Simulation summary

| Compound | Space group | Case | Theory | Electron affinity (EA) [eV] |
|---|---|---|---|---|
| Mg2CuInS4 | I-42m | (100) surface, 5.6 Å film | r2SCAN+D4 | 3.68 |
| In2HfCl2Br4 (001) | C2/m | 6.0 Å thick film | DFT-PBEsol | 3.77 |
| antimony oxysulfide (Sb2OS2) | Cmc21 | (110) surface plane, 14.8 Å thick film | hybrid DFT (HSE06) | 3.81 |
| MgTiIrAl (110) | F-43m | 4.4 Å thick film | v2-sregTM | 4.18 |